First-principles data

bare NiSi(010), in the setting Pnma, whose b is the shortest axis, surface Ni atom (bonded to 4 Si, and to 2 C of the adsorbate; 0.2 Å above the adsorbate-free surface's top heavy atom) beside intact adsorbed MgCp2, coverage 0.89 per nm²; r2SCAN on r2SCAN+rVV10 geometries (remark: the thin slab distorts; the surface is metastable, as it has a lower form; partly dissociated, with a bond stretched by over 18%; at best metastable, as a reacted form is lower); net Bader charge of the nickel atom in the ground state -0.37 e; final-state Bader charge of Ni, including the core-hole charge -0.01 e
bare NiAl(110) surface, surface Ni atom (bonded to H, 6 Al and 4 Ni, and to Si of the adsorbate; 0.1 Å above the adsorbate-free surface's top heavy atom; one of 2 alike) beside intact adsorbed SiH3Cl, adsorbed at a surface density of 1.08 × 10¹⁴ per cm²; r2SCAN on r2SCAN+rVV10 geometries (remark: partly dissociated, with a bond stretched by over 18%; at best metastable, as a reacted form is lower); net Bader charge of the nickel atom in the ground state -1.35 e; final-state Bader charge of Ni, including the core-hole charge -0.57 e